Computed values

## α-quartz SiO2(0001) with 9.7 geminal silanols per nm², etch step (*O)SiF3 + HCl(g) + H2O(g) → *OH + H2O(g) + SiClF3(g) (HCl breaking the last Si-O back bond, with H2O as the proton's relay; once the site has reacted with 1 HF), 1.44 nm² cell
r2SCAN+rVV10 results
remark: not checked against measurements; a proton is already shared or passed in the adsorbed state
simultaneous adsorption energy of both reactant molecules (below zero when bound): -1.10 eV